1. the reaction Al(iPr-amd)(CH3)* → Al(CH3)* + iPr-amd* on Al-terminated θ-CuAl2(001), iPr-amd: N,N'-diisopropylacetamidinate: RPBE//rev-vdW-DF2 (remark: this method puts whole depositions too far uphill) ΔE of reaction with adsorbates at infinite separation -0.69 eV
2. H2 adsorbed on Ru(0001) precovered with 2.9 tmm per nm², 1.02 nm² cell, tmm: trimethylenemethane: rev-vdW-DF2 (remark: this method missed its lab check on clean surfaces; an adsorbed state may be short-lived; it may split as it lands) shift in adsorption energy vs. the clean surface (positive if weaker) 0.25 eV
3. RuCl(CO)$_3$* → Ru(CO)$_3$* + Cl* on the Al-terminated RuAl(100) surface: rev-vdW-DF2 (remark: this method missed its lab check) activation energy (E$_a$) relative to the adsorbed reactant state 0.14 eV
4. titanium–lutetium neutral-atom pair in isolation, state: lowest found, energy reference: free atoms: scalar-relativistic LDA (remark: not checked against measurements) interaction potential at an internuclear distance of 1.3 Å 28.54 eV, interaction potential at an internuclear distance of 1.4 Å 16.81 eV, interaction potential at an internuclear distance of 1.5 Å 9.370 eV, interaction potential at an internuclear distance of 1.6 Å 4.596 eV, interaction potential at an internuclear distance of 1.8 Å 0.052 eV, interaction potential at an internuclear distance of 2 Å -1.649 eV
5. MoCl(a) → Mo(a) + Cl(a) step on a tetragonal MoSi$_2$(112) slab with Si termination and a pre-existing O adlayer of 12.1 atoms per nm², surface cell area 1.24 nm²: optB88-vdW//rev-vdW-DF2 (remark: the same calculation in rev-vdW-DF2 missed its lab check on clean surfaces' barriers; the surface itself rearranges; the layer rearranges into a higher form than its reference, and a lower one may exist; an adsorbed atom has sunk below the surface; the layer has a lower arrangement that the search missed; the saddle has no imaginary mode on a rigid slab; may include a further rebuilding of the surface) activation energy (E$_a$) relative to the adsorbed reactant state 0.09 eV
6. amorphous SiO$_2$ with 4.1 OH/nm², TaCl5 adsorbed on a full inhibitor layer of (dimethylamino)trimethylsilane (bound by SiMe3(NMe2) + H* → SiC3H9* + C2H7N; 2.8 per nm²), less one molecule per cell,, 1.45 nm² surface unit cell, gas-phase pressure of 10 Pa: transition-state theory on ωB97M-V//r²SCAN+rVV10 (remark: not checked against measurements; one patch of a glass that a learned potential made; the slab has a lower form; with estimated vibrations) base-10 logarithm of the equilibrium fractional coverage of the intact adsorbate at 400 °C, without reactions -6.3
7. amorphous-phase GeS$_2$, one He atom, at the bottleneck of one simulation cell, centered 2.25 Å from the nearest atom of the unperturbed glass, shortest guest–host contact He···S 2.66 Å: PBE0-D3(BJ) on r²SCAN+rVV10 geometries (remark: not checked against measurements; a learned potential made the glass) gas permeation barrier, taken as the maximum insertion energy along the easiest path through the glass with respect to the free gas 0.27 eV, energy barrier for diffusion along the easiest path through the glass (highest point minus lowest-energy site) 0.31 eV
8. the gas-phase dissociative electron attachment e⁻ + MePO3H2 → CH3PO2OH + H⁻, parent molecule: methylphosphonic acid: ωB97M-V//ωB97X-D3(BJ) (remark: not checked against measurements) 0 K thermochemical threshold energy 4.09 eV
9. α-Al2O3 (R-3c), Cl on O's site next to a vacancy of O, charge 0, spin 1/2, about C1 symmetry, nucleus: Al with 2 O at 1.85 to 1.93 Å and 1 Cl at 2.27 Å, with the most spin: HSE06 hybrid DFT (remark: the isotropic part lacks core polarization) ²⁷Al Fermi contact coupling A$_{iso}$ 16.2 MHz, axial part b of the aluminum-27 hyperfine interaction (A∥ = A$_{iso}$ + 2b) 43.1 MHz
10. gas-phase reaction Hf(MeCp)2Me(OMe) + H2O → Hf(MeCp)2Me(OH) + MeOH: transition-state theory on r²SCAN-D4//PBE0-D3(BJ) (remark: not checked against measurements; the barrier from the reactants' complex may be much higher) log10 of the pseudo-first-order rate constant in s⁻¹ at 100 Pa of co-reactant and 200 °C -0.8, log10 of the pseudo-first-order rate constant in s⁻¹ at 100 Pa of co-reactant and 300 °C -0.4, log10 of the pseudo-first-order rate constant in s⁻¹ at 100 Pa of co-reactant and 400 °C -0.1
11. PCl$_2$ + Cl⁻ channel of DEA to gaseous PCl$_3$: CCSD(T)//ωB97X-D3(BJ) (remark: not checked against measurements) 0 K thermochemical threshold energy -0.30 eV
12. alpha-germanium selenide, In at the Ge position, Δμ$_i$ = 0 for all elements, relative to the elemental phases: r²SCAN+rVV10 with HSE06 band edges (remark: not checked against measurements) ΔH$_f$ (E$_F$ = E$_{VBM}$ + E$_g$/2) -0.39 eV, preferred defect charge q with the electron chemical potential at mid-gap -1 e
13. gas-phase dissociative ionization e⁻ + HfEtCl → HfEt + Cl⁺ + 2 e⁻: r²SCAN-D4//ωB97X-D3(BJ) (remark: not checked against measurements; the spin-orbit correction may lower a closed shell slightly too much) 0 K thermochemical threshold energy 18.42 eV
14. clean W(110), reaction [C4H3N]H* + HfCl4 → [C4H3N]HfCl3* + HCl at a full inhibitor layer of pyrrole (bound by pyrrole → C4H4N* + ½ H2; 4.7 per nm²), 1.48 nm² surface unit cell, gas-phase pressure of 10 Pa: transition-state theory on optB88-vdW//r²SCAN+rVV10 (remark: not checked against measurements; with estimated vibrations) common logarithm of the net per-site reaction rate in s⁻¹ at 150 °C, competition from other reactions ignored -10.0, common logarithm of the net per-site reaction rate in s⁻¹ at 250 °C, competition from other reactions ignored -8.3, common logarithm of the net per-site reaction rate in s⁻¹ at 350 °C, competition from other reactions ignored -7.2
15. Br–Br pair (neutral atoms, isolated), lowest-lying state found, unrestricted orbitals: scalar-relativistic r²SCAN net unpaired electron count at an internuclear distance of 1.4 Å 0.00, net unpaired electron count at an internuclear distance of 1.5 Å 0.00, net unpaired electron count at an internuclear distance of 1.6 Å 0.00, net unpaired electron count at an internuclear distance of 1.8 Å 0.00, net unpaired electron count at an internuclear distance of 2 Å 0.00, net unpaired electron count at an internuclear distance of 2.2 Å 0.00
16. Si$_{36}$N$_{22}$C$_{28}$H$_{54}$ model of a-SiCN:H at 39 at% H, reaction Si-C + H2 → Si-H + H-C of one molecule with one Si-C bond, one site picked for a low product, d(Si–C) = 1.89 Å, CN(attacked Si) = 1 H + 1 N + 2 C, CN(leaving C) = 1 H + 3 Si, angles at C = 90°, 110° and 146° to this bond: r²SCAN on r²SCAN+rVV10 geometries (remark: barely checked against measurements; the glass is a bond-switching model; probably about 0.2 eV too low, to judge by coupled cluster on molecules) transition-state energy relative to the gas-phase molecule and pristine glass 2.30 eV, activation energy relative to the molecule's lowest-energy state next to the bond 2.33 eV
17. SiI$_3$OH adsorbed on the (110) facet of Mo$_5$Si$_3$ with Si as the terminating layer: rev-vdW-DF2 (remark: this method missed its lab check) adsorption energy, with more negative values meaning stronger binding -1.02 eV, E$_f$ (vs. H$_2$O(g), SiH$_4$(g), HI(g), H$_2$(g)) -3.83 eV
18. gas-phase dissociative ionization e⁻ + HfEt → Hf⁺ + C2H5 + 2 e⁻: r²SCAN-D4//ωB97X-D3(BJ) (remark: not checked against measurements; an atom's spin-orbit lowering may be too small) 0 K thermochemical threshold energy 9.16 eV
19. the gas-phase dissociation SiHF3 → SiF3 + H: B2GP-PLYP-D3(BJ)//ωB97X-D3(BJ) (remark: not checked against measurements) BDE(0 K) 4.18 eV
20. rutile germania, Ta at the Ge position, charge +1, atom: O with 2 Ge at 1.89 Å and 1 Ta at 1.97 Å, 2.0 Å from the defect: r2SCAN meta-GGA ground-state Bader charge of O -1.27 e, Bader charge difference Δq of O (defective minus pristine crystal) 0.02 e
21. short-circuited ZrN(111)/wz-Al$_{0.75}$Sc$_{0.25}$N(0001)/ZrN(111) heterostructure with each electrode terminated by its Zr plane, 8 cation planes in the film, cation-ordered with zigzag chains of the minority species, lattice mismatch taken up by straining the rock-salt ZrN, sharp-interface monodomain model: RPBE on r²SCAN+rVV10 geometries (remark: the same calculation in r2SCAN+rVV10 missed its lab check; a band edge is near the Fermi level in r2SCAN+rVV10, so carriers may spill into the film; includes any change in the interface's bonding) ΔΦ$_B$ for electrons (P away from electrode − P toward electrode) -1.09 eV
22. amorphous In-Ga-Zn-O (In:Ga:Zn = 2:2:1), O atom (bonded to 2 In and 1 Ga; 2.14 Å from the defect) at interstitial H (charge -1; as a hydroxyl; nearest metals Ga at 2.7 Å, In at 2.7 Å, In at 2.8 Å, In at 2.9 Å and In at 3.1 Å): r2SCAN meta-GGA (remark: such values missed their lab check; a learned potential made the glass; metals trap two of the electrons, and in HSE06 such forms are almost never as stable as charge +1) ¹⁷O quadrupole coupling constant (C_Q) 5.37 MHz, quadrupolar asymmetry 0.23
23. hydroxylated (0001) slab of wurtzite ZnO (bridging OH: 5.6 nm⁻²), surface O atom (bonded to 2 H and Zn; donating 2 H bonds to O; 0.6 Å above the adsorbate-free surface's top heavy atom) beside reacted acetylacetone (enol) (split into C5H7O2 (on Zn) and H (on O)), coverage = 0.92/nm2: r²SCAN ΔSCF on r²SCAN+rVV10 geometries (remark: the slab has an unscreened polarization field; other products may be lower) ΔBE_final(O 1s) vs. substrate peak 1.80 eV
24. the reaction Al(C2H5)2* + TiF4* → Al(C2H5)2F* + TiF3* on Al-terminated Al3Ti(110): harmonic transition-state theory on RPBE//rev-vdW-DF2 (remark: further bonds break past the saddle) log₁₀(k$_1$/s⁻¹), forward step, per site with θ = 1 for each adsorbed reactant, T = 200 °C 4.9, log₁₀(k$_1$/s⁻¹), forward step, per site with θ = 1 for each adsorbed reactant, T = 300 °C 6.2, log₁₀(k$_1$/s⁻¹), forward step, per site with θ = 1 for each adsorbed reactant, T = 400 °C 7.1, log10 of the reverse rate constant in s⁻¹ at 300 °C, per site at unit coverages 10.8
25. H$_3$PO$_4$ attack on a SiF$_3$-OSi(OH)$_2$F cluster representing SiO$_2$ with Si–O bond rupture in aqueous medium, 3 additional explicit water molecules, 1 M etchant, associative mechanism: PBE0-D3(BJ)/SMD//B3LYP-D4 (remark: this method missed its lab check; in ωB97M-V/SMD it lies below a neighboring minimum, so is no barrier from that side) G(TS3, H transfer) − G(isolated reactants) at 25 °C 27.9 kJ mol⁻¹
26. Si-C bond breaking in the Si(OH)$_3$-CH$_2$CH$_2$SiH$_3$ model cluster for SiC or SiCO (etch species: HF$_2$⁻, solvent: water), direct mechanism with no adduct intermediate, 3 additional explicit waters, etchant concentration 1 mol/L: PBE0-D3(BJ)/SMD//B3LYP-D4 (remark: this method missed its lab check; the change with temperature is unreliable) per-bond log10 TST rate (rate in s⁻¹) for 1 M etchant at T = 80 °C -12.8
27. amorphous In-Ga-Zn-O (In:Ga:Zn = 2:1:2), In atom (bonded to 6 O; 3.31 Å from the defect) at an O vacancy holding two H (charge 0; as two H on metals; the missing O was bonded to 2 In, 1 Ga and 1 Zn; nearest metals Zn at 1.9 Å, In at 2.2 Å, Ga at 2.3 Å, In at 2.6 Å and Zn at 3.1 Å): LAK on r²SCAN geometries (remark: such values missed their lab check, which had only other elements; a learned potential made the glass; includes a lasting rearrangement of the glass) ¹¹⁵In C_Q -137 MHz
28. gaseous MeOH, name: methanol: ωB97M-V//ωB97X-D3(BJ) vertical ionisation energy (VIE) 10.93 eV, adiabatic ionisation potential (AIP) 10.59 eV
29. aqueous [MoO2(C3H5O3)(OH)(H2O)], distorted octahedral, singlet, ligand bound by 1 alcohol O and 1 carboxyl O, protonated at carboxyl O; ligand, in any protonation state: L-lactate: B3LYP-D4/C-PCM with no outer waters largest harmonic vibrational wave number ν̃ 3833 cm^-1
30. process e⁻ + MnBr(CO)$_2$ → MnBr(CO)⁻ + CO (DEA, gas phase): r²SCAN-D4//ωB97X-D3(BJ) (remark: not checked against measurements) 0 K thermochemical threshold energy -0.65 eV
31. Mo(100) surface carrying 5.1 adsorbed fluorine atoms per nm², with no termination before adsorption, reaction HF(g) → F(surface) + 1/2 H2(g), 0.79 nm² surface cell: rev-vdW-DF2//r²SCAN+rVV10 (remark: r2SCAN+rVV10 missed its lab check; r2SCAN+rVV10's magnetism here may be an artefact) average reaction energy from zero to this coverage -1.63 eV
32. diamond (carbon), substitutional N complexed with substitutional O, lowest-energy structure taken separately for each charge: HSE06 hybrid DFT defect relaxation volume in charge state +1 at E$_F$ = E$_{VBM}$ 1.8 Å³, relaxation volume ΔV$_{rel}$ of the +1 charge state, Fermi energy at the conduction band edge 2.7 Å³, formation energy shift per percent of tensile biaxial (001) strain, q = +1, at E$_F$ = E$_V$ -94 meV/%, strain derivative of the defect formation energy for uniaxial stress along [110] (tensile strain positive), charge state +1, E$_F$ at the VBM, minimum over defect orientations -159 meV/%, formation energy change per unit tensile strain under [110] uniaxial stress, highest value over orientations, q = +1, E$_F$ at the valence band maximum 66 meV/%